First-principles data

thermal ALD of Ru on Ru(0001) from Ru(MeCp)2, then O2, then H2, doses: 10 Pa for 2 s then 100 Pa for 10 s then 100 Pa for 10 s, with 5 s purges by a mean-field microkinetic model on optB88-vdW//rev-vdW-DF2 (worse than guessing on published processes) (remark: this model missed its lab check; the model has no sink for the precursor's carbon, so any that stays limits growth) => lower limit of the ALD temperature window (scanned from 50 to 400 °C) 200 °C
third intermediate in the aqueous cleavage of the Si-N bond of SiF3-NHSiH3 (a cluster model of silicon nitride) by water (helped by H3PO4), 3 further explicit waters, etchant at 1 mol/L, associative path; at this point: adduct by B3LYP-D4/C-PCM => r(Si–N_leaving) 1.945 Å
O vacancy holding one H in amorphous In-Ga oxide (In:Ga = 1:2) by DFT-r2SCAN (remark: a learned potential made the glass; not checked against measurements; the RPA puts such levels lower in energy; some of its traps are shallow in r2SCAN, and may ionise in a larger cell) => standard deviation of the ε(+1/-1) transition level across defect sites 0.29 eV, site-to-site variation (standard deviation) of the +1/-1 level, after any energetically favorable hop at each charge 0.27 eV
In-Ga-Zn-O in the amorphous phase, cation composition In:Ga:Zn = 4:1:1 by DFT-r2SCAN (remark: a learned potential made the glass; not checked against measurements) => average conduction-band electron effective mass 0.211 m0
w-Al0.67Sc0.33N:Ga with Ga at 16.7% of cation sites, fully relaxed, one Al24Sc16Ga8N48 SQS, uniform switching through the layered hexagonal (P6_3/mmc) structure by r2SCAN+rVV10 (remark: not checked against measurements) => switching barrier Eb 120.6 meV per formula unit, ΔE(reversed − initial), same dopant site occupancy 2.0 meV per formula unit
rearranged form of bare β-Ga2O3(010), after adsorbing 14.6 H per nm², removal of one surface atom as H2O(g), 1.37 nm² cell by r2SCAN+rVV10 (remark: not checked against measurements; a rebuilt layer, which a real surface needn't reach; an upper bound) => ΔE_removal at the most favorable site found, with any ligands drawn from the surface 0.64 eV
zinc blende GaSb (space group F-43m, no. 216), Cl interstitial by r2SCAN+rVV10 => Q_Bader(Cl), q = +1 -0.66 e, Q_Bader(Cl), q = -1 -0.80 e
initially bare TiN(100), after adsorbing 8.4 Cl per nm², 0.71 nm² cell by rev-vdW-DF2//r2SCAN+rVV10 => WF 6.16 eV, change in work function from the unmodified surface 2.98 eV
aqueous cleavage of the Si-H bond of Si(OSiH3)3-H (a cluster model of silicon's native oxide) by OH⁻ with N(CH3)4⁺, associative mechanism, 3 additional explicit waters, preformed etchant complex at 1 mol/L by LC-ωPBE-D3(BJ)/SMD//B3LYP-D4 (remark: this method missed its lab check) => free energy of activation ΔG_act (25 °C, max. rise from reactants or any prior minimum) 49.1 kJ mol⁻¹, decadic logarithm of the Eyring–Polanyi rate per bond in s⁻¹ at 25 °C with the pre-formed etchant complex at 1 mol dm⁻³ 4.2
CH3CCH2* + O* → CH3CCH* + OH* on W(110) by harmonic transition-state theory on optB88-vdW//rev-vdW-DF2 (remark: the same calculation in rev-vdW-DF2 missed its lab check on barriers; a lower path, on which other bonds change too, may exist) => log10 of the forward rate constant in s⁻¹ at 200 °C, per site at unit coverages -0.1, log10 of the forward rate constant in s⁻¹ at 300 °C, per site at unit coverages 2.3, log10 of the forward rate constant in s⁻¹ at 400 °C, per site at unit coverages 3.9, log10 of the reverse rate coefficient in s⁻¹ per surface site at 300 °C, for unit coverages of the reacting species 1.7
Al (space group Fm-3m, no. 225), substrate-free layer, 1.2 nm thick, parallel to the (100) plane, 6 ML thick by DFT-r2SCAN => optimized spacing between layers 1 and 2, counted from the top surface 2.012 Å, optimized spacing between layers 2 and 3, counted from the top surface 1.992 Å, optimized spacing between layers 3 and 4, counted from the top surface 1.980 Å
monoclinic HfO2, defect pair of Ti incorporated on the Hf sublattice and interstitial O, defect charge 0, O site with CN = 3, host d(O–Hf) = 2.04–2.14 Å by DFT-r2SCAN => Bader effective charge of an individual O atom at a distance of 3.5 Å from the defect center -1.35 e, Bader effective charge of an individual O atom at a distance of 3.8 Å from the defect center -1.28 e, Bader effective charge of an individual Hf atom at a distance of 4.0 Å from the defect center 2.65 e, Bader effective charge of an individual Hf atom at a distance of 4.1 Å from the defect center 2.65 e